formula, symmetry, method, result
Nb6MoRu3, "P2_1/m, No. 11", r²SCAN, resistivity times mean free path along worst axis 22.3 ×10⁻¹⁶ Ω m²
HgCr5Se8, C2/m, r²SCAN, resistivity times mean free path along worst axis 184 ×10⁻¹⁶ Ω m²; spin polarisation of current 100 %
Sr2Pt7ZnP3, "I-4m2, No. 119", r²SCAN, resistivity times mean free path along worst axis 99.2 ×10⁻¹⁶ Ω m²
Pt2IrS6, C2/m, r2SCAN+rVV10, resistivity times mean free path along worst axis 76.9 ×10⁻¹⁶ Ω m²
Ca5Cu2Ag, I4/mcm, r²SCAN, resistivity times mean free path along worst axis 25.7 ×10⁻¹⁶ Ω m²
Ca2Rh5B2Bi, "P4/mbm, No. 127", r²SCAN, resistivity times mean free path along worst axis 29.1 ×10⁻¹⁶ Ω m²
Sc5Mg2Ni2Au, "P4/mbm, No. 127", r²SCAN, resistivity times mean free path along worst axis 28.7 ×10⁻¹⁶ Ω m²
Sr3Y3MgS8, "R-3m, No. 166", r2SCAN+rVV10, resistivity times mean free path along worst axis 42.8 ×10⁻¹⁶ Ω m²
Sc2Rh5CuSi2, P4/mbm, r²SCAN, resistivity times mean free path along worst axis 34.6 ×10⁻¹⁶ Ω m²
Ti6CoBi2, "P-62m, No. 189", r²SCAN, resistivity times mean free path along worst axis 104 ×10⁻¹⁶ Ω m²
Sc3P2Se, P63/mmc, r²SCAN, resistivity times mean free path along worst axis 431 ×10⁻¹⁶ Ω m²
CeIrSn, "P-62m, No. 189", r²SCAN, resistivity times mean free path along worst axis 78.5 ×10⁻¹⁶ Ω m²
Mg5CuGa4, "P4/mmm, No. 123", r²SCAN, resistivity times mean free path along worst axis 9.56 ×10⁻¹⁶ Ω m²
Sc2MgIn, "Pmmm, No. 47", r²SCAN, resistivity times mean free path along worst axis 24.7 ×10⁻¹⁶ Ω m²
La4Pd3Au5, Pm, r²SCAN, resistivity times mean free path along worst axis 26.1 ×10⁻¹⁶ Ω m²
PdS, P42/mmc, r²SCAN, resistivity times mean free path along worst axis 520 ×10⁻¹⁶ Ω m²
CaLa2As2, "P4/mbm, No. 127", r2SCAN+rVV10, resistivity times mean free path along worst axis 80.1 ×10⁻¹⁶ Ω m²
La5Zn2Ga5, "C2/m, No. 12", r²SCAN, resistivity times mean free path along worst axis 34.6 ×10⁻¹⁶ Ω m²
CaCuSn4, "Cmcm, No. 63", r²SCAN, resistivity times mean free path along worst axis 38.3 ×10⁻¹⁶ Ω m²
Sc2HfFe9, "R-3m, No. 166", r²SCAN, resistivity times mean free path along worst axis 28.0 ×10⁻¹⁶ Ω m²; spin polarisation of current 36 %
La3Ni2Si7, "Cmmm, No. 65", r²SCAN, resistivity times mean free path along worst axis 51.7 ×10⁻¹⁶ Ω m²
NbIrSi, "Pnma, No. 62", r²SCAN, resistivity times mean free path along worst axis 59.9 ×10⁻¹⁶ Ω m²
Mg2Au4Sn, "C2/m, No. 12", r²SCAN, resistivity times mean free path along worst axis 17.9 ×10⁻¹⁶ Ω m²
MnNi5, P-62m, r²SCAN, resistivity times mean free path along worst axis 12.8 ×10⁻¹⁶ Ω m²; spin polarisation of current 75 %